A surface O atom (bonded to 2 Zn, and to Zn of the adsorbate; 0.3 Å above the adsorbate-free surface's top heavy atom) beside the adsorbed product of the step O-ZnEt* + OH → O-Zn(OH)* + Et (earlier: ZnEt2 binds at O-H and loses Et as C2H6) on hydroxylated wurtzite ZnO(0001), with 5.6 bridging OH per nm² (coverage 0.92 per nm²) was studied in r2SCAN ΔSCF on r2SCAN+rVV10 geometries (remark: its lab check passed, but had no case like this; the slab has an unscreened polarization field; the product may have lower forms), where its relaxation contribution to the O 1s chemical shift with respect to the substrate peak equals 0.00 eV.